Computed values

Sn<sub>3</sub>Y<sub>2</sub>Sb in I4<sub>1</sub>/amd, #141 was studied in HSE12s, where its DOS within ~0.4 eV of E<sub>F</sub> equals 0.316 states/eV per atom.

Within hybrid DFT (HSE06), Sn<sub>3</sub>PdInNi<sub>6</sub>Sb in Pmm2, #25 is found to have a DOS within ~0.4 eV of E<sub>F</sub> of 0.402 states/eV per atom and an excess enthalpy over a mechanical mixture of Pmm2 Ni<sub>6</sub>In<sub>2</sub>Sn<sub>3</sub>Sb and Pmm2 Ni<sub>6</sub>Pd<sub>2</sub>Sn<sub>3</sub>Sb of -14.93 meV per atom.

Within DFT (PBEsol), Pt substituting for Cu (site 3 of 3) in Y2Cu4SnGe3 in C222 (1 in 12) is found to have a DOS within ~0.4 eV of E<sub>F</sub> of 0.331 states/eV per atom.

L12 Ni<sub>3</sub>Ge in Pm-3m, #221 was studied in DFT (r2SCAN), where its DOS within ~0.4 eV of E<sub>F</sub> equals 0.641 states/eV per atom.

In substituting for Ti in TiCoSi in P-62m (1 in 9) was studied in DFT-LDA (remark: doubtful: the average over energy may be far from the value at the Fermi level itself, and can even change the other way), where its DOS within ~0.4 eV of E<sub>F</sub> equals 0.747 states/eV per atom.

Within SG4, a neutral In vacancy in YScZnIn in F-43m (32-atom cell) is found to have a DOS within ~0.4 eV of E<sub>F</sub> of 0.838 states/eV per atom.

Within r2SCAN+rVV10, a platinum dopant on a nickel site (Pt<sub>Ni</sub>) (12-fold site) in Ni<sub>4</sub>GeSi in P4mm, #99 (1 in 16) is found to have a DOS within ~0.4 eV of E<sub>F</sub> of 0.296 states/eV per atom.

MoTaS<sub>2</sub>Se<sub>2</sub> in P3m1, #156 was studied in r2SCAN+rVV10, where its DOS within ~0.4 eV of E<sub>F</sub> equals 0.339 states/eV per atom.

A carbon dopant on a phosphorus site (C<sub>P</sub>) (5-fold site) in orthorhombic tungsten diphosphide (12.5% C) was studied in DFT (PBEsol), where its DOS within ~0.4 eV of E<sub>F</sub> equals 0.249 states/eV per atom.

AlB2-type zirconium boride was studied in HSEsol, where its DOS within ~0.4 eV of E<sub>F</sub> equals 0.088 states/eV per atom.

Within hybrid DFT (HSE06), a neutral sulfur monovacancy (V<sub>S</sub>) (6-fold site) in SnNb<sub>6</sub>S<sub>8</sub> in P-3, #147 (30-atom cell) (remark: doubtful) is found to have a DOS within ~0.4 eV of E<sub>F</sub> of 0.180 states/eV per atom.

Within hybrid DFT (HSE06), a zinc dopant on a vanadium site (Zn<sub>V</sub>) in A15 CoV<sub>3</sub> (1 in 24) is found to have a DOS within ~0.4 eV of E<sub>F</sub> of 0.472 states/eV per atom.

Within hybrid DFT (HSE06), neutral magnesium on the indium site (Mg<sub>In</sub>) in AlIn<sub>2</sub>Mg<sub>9</sub> in P4/mmm, #123 (48-atom cell) is found to have a DOS within ~0.4 eV of E<sub>F</sub> of 0.349 states/eV per atom.

Within vdW-DF2, Al substituting for Bi (site 2 of 2) in Bi3Se4 in R-3m (1 in 12) is found to have a DOS within ~0.4 eV of E<sub>F</sub> of 0.429 states/eV per atom.

CSi3 in Cmme was studied in DFT (r2SCAN), where its DOS within ~0.4 eV of E<sub>F</sub> equals 0.129 states/eV per atom.

AuAg<sub>3</sub>Y<sub>2</sub>Mg<sub>2</sub> in I4mm, #107 was studied in DFT-LDA, where its DOS within ~0.4 eV of E<sub>F</sub> equals 0.601 states/eV per atom.

Within DFT (PBEsol), a gadolinium dopant on a lanthanum site (Gd<sub>La</sub>) in Pd<sub>2</sub>LaMg<sub>2</sub> in I4/mmm, #139 (1 in 5) is found to have a DOS within ~0.4 eV of E<sub>F</sub> of 0.653 states/eV per atom, a spin polarization around the Fermi energy of -21.58 %, a net spin magnetic moment per cell of 7.067 μB and a largest on-site spin moment of 6.962 μB.

A tin dopant on a germanium site (Sn<sub>Ge</sub>) (next to 2 Co and 4 Fe) in CoFe<sub>5</sub>Ge<sub>6</sub> in P2/m, #10 (1 in 12) was studied in DFT (PBEsol), where its DOS within ~0.4 eV of E<sub>F</sub> equals 0.793 states/eV per atom, its spin polarization around the Fermi energy equals -48.15 %, its net spin magnetic moment per cell equals 12.28 μB and its largest on-site spin moment equals 1.491 μB.

A neutral nitrogen monovacancy (V<sub>N</sub>) (site 2 of 4) in Nb<sub>2</sub>Ti<sub>3</sub>CN<sub>4</sub> in I4mm, #107 (50-atom cell) was studied in DFT (r2SCAN), where its DOS within ~0.4 eV of E<sub>F</sub> equals 0.393 states/eV per atom.

Within r2SCAN+SOC, SrCuGe in P4/nmm is found to have a DOS within ~0.4 eV of E<sub>F</sub> of 0.486 states/eV per atom.

Within DFT (PBEsol), a neutral cobalt monovacancy (V<sub>Co</sub>) (next to 8 Co and 4 Cu) in CuCo<sub>3</sub> in P4/mmm, #123 (32-atom cell) is found to have a DOS within ~0.4 eV of E<sub>F</sub> of 1.092 states/eV per atom, a spin polarization around the Fermi energy of -64.73 %, a net spin magnetic moment per cell of 37.01 μB and a largest on-site spin moment of 1.697 μB.

Within DFT (r2SCAN), SnWS<sub>2</sub>Te<sub>2</sub> in P1, #1 is found to have a DOS within ~0.4 eV of E<sub>F</sub> of 0.288 states/eV per atom.

Within HISS, ScFe4P2 in P42/mnm is found to have a DOS within ~0.4 eV of E<sub>F</sub> of 0.227 states/eV per atom, a spin polarization around the Fermi energy of -54.19 % and a largest on-site spin moment of 2.821 μB.

A neutral Ir-on-La antisite (site 3 of 3) in La7Ir3 in P63mc (40-atom cell) was studied in hybrid DFT (HSE06), where its DOS within ~0.4 eV of E<sub>F</sub> equals 0.795 states/eV per atom.